At the r2SCAN+U level, CuMnIrO<sub>6</sub> [C2/c] shows a nearest-neighbour bond length d(Mn–O) of 1.88 Å, a nearest-neighbour bond length d(Ir–O) of 1.91 Å and a nearest-neighbour bond length d(Cu–O) of 2.00 Å.
At the r2SCAN+rVV10 level, C<sub>22</sub>H<sub>32</sub>Cl<sub>2</sub>Cu<sub>2</sub>N<sub>6</sub>O<sub>10</sub> [P-1] shows a nearest-neighbour bond length d(N–H) of 1.02 Å, a nearest-neighbour bond length d(H–C) of 1.08 Å, a nearest-neighbour bond length d(N–C) of 1.29 Å, a nearest-neighbour bond length d(C–O) of 1.30 Å, a closest C–C contact distance of 1.38 Å and a nearest-neighbour bond length d(O–Cl) of 1.45 Å.
At the r2SCAN meta-GGA level, CaOsSi [P4/nmm] shows a nearest-neighbour bond length d(Os–Si) of 2.41 Å and a nearest-neighbour bond length d(Ca–Os) of 3.03 Å.
At the r2SCAN+rVV10 level, Ba<sub>7</sub>SbSe<sub>5</sub> [Cmcm] shows a nearest-neighbour bond length d(Ba–Se) of 3.22 Å and a nearest-neighbour bond length d(Ba–Sb) of 3.48 Å.
According to r2SCAN+U, BiFe(BO3)2 [R-3] has a nearest-neighbour bond length d(B–O) of 1.38 Å, a nearest-neighbour bond length d(Fe–O) of 2.03 Å and a nearest-neighbour bond length d(Bi–O) of 2.39 Å.
At the r2SCAN meta-GGA level, HfTi<sub>2</sub>V [P4/mmm] shows a nearest-neighbour bond length d(Ti–V) of 2.75 Å and a nearest-neighbour bond length d(Hf–Ti) of 2.99 Å.
According to r2SCAN meta-GGA, Sr<sub>3</sub>ScNb<sub>2</sub>O<sub>9</sub> [P-3m1] has a nearest-neighbour bond length d(Nb–O) of 1.97 Å, a nearest-neighbour bond length d(Sc–O) of 2.07 Å and a nearest-neighbour bond length d(Sr–O) of 2.84 Å.
At the r2SCAN meta-GGA level, Nb<sub>2</sub>RhIr [P4/mmm] shows a nearest-neighbour bond length d(Nb–Ir) of 2.79 Å and a nearest-neighbour bond length d(Nb–Rh) of 2.79 Å.
At the r2SCAN+rVV10 level, Y<sub>4</sub>Sb<sub>3</sub>S [Cmmm] shows a nearest-neighbour bond length d(Y–S) of 2.94 Å and a nearest-neighbour bond length d(Y–Sb) of 3.02 Å.
According to r2SCAN meta-GGA, LiY2AgS4 [P2/m] has a nearest-neighbour bond length d(Y–S) of 2.72 Å, a nearest-neighbour bond length d(Li–S) of 2.77 Å and a nearest-neighbour bond length d(Ag–S) of 2.79 Å.
At the r2SCAN meta-GGA level, BaMg2Zn2 [I4/mmm] shows a closest Zn–Zn contact distance of 2.73 Å, a nearest-neighbour bond length d(Mg–Zn) of 2.89 Å and a nearest-neighbour bond length d(Ba–Zn) of 3.49 Å.
At the r2SCAN meta-GGA level, NbV<sub>4</sub>Fe<sub>5</sub> [P4/mmm] shows a nearest-neighbour bond length d(V–Fe) of 2.49 Å and a nearest-neighbour bond length d(Nb–Fe) of 2.71 Å.
At the r2SCAN meta-GGA level, SrYMgIn [F-43m] shows a nearest-neighbour bond length d(Sr–Mg) of 3.39 Å and a nearest-neighbour bond length d(Y–In) of 3.39 Å.
At the r2SCAN meta-GGA level, Sr2MgTcO6 [Fm-3m] shows a nearest-neighbour bond length d(Tc–O) of 1.90 Å, a nearest-neighbour bond length d(Mg–O) of 2.03 Å and a nearest-neighbour bond length d(Sr–O) of 2.78 Å.
At the r2SCAN meta-GGA level, CaRhGa<sub>5</sub> [P4/mmm] shows a nearest-neighbour bond length d(Rh–Ga) of 2.54 Å, a closest Ga–Ga contact distance of 2.68 Å and a nearest-neighbour bond length d(Ca–Ga) of 2.99 Å.
At the r2SCAN meta-GGA level, ScRu<sub>4</sub>ZnGa<sub>2</sub> [P4/mmm] shows a nearest-neighbour bond length d(Ru–Ga) of 2.59 Å, a nearest-neighbour bond length d(Ru–Zn) of 2.59 Å and a nearest-neighbour bond length d(Sc–Ru) of 2.69 Å.